Crystal & Method & Remark & Electron barrier [eV] & Hole barrier [eV] \\
\hline
Si (111) contacted by TaPd$_{3}$ & r²SCAN with HSE06 band edges & this method failed its lab check & 0.59 & 0.52 \\
LaZn on c-BN(110) & r²SCAN with HSE06 band edges & this method failed its lab check & 2.44 & 3.34 \\
InGaP$_{2}$ (110) contacted by Gd & r²SCAN with HSE06 band edges & this method failed a lab check: a barrier's change between two contacts on one III–V crystal; this method failed a lab check: a barrier's change between two nitrides or other such compounds on Si or Ge; 4f levels left out & 0.84 & 0.89 \\
P63/mmc Ta2AlC(0001) on P21/m V2O5(001) & r²SCAN+rVV10 with HSE06 band edges & this method failed a lab check: a barrier's change between two metals on one substrate & 0.23 & 2.60 \\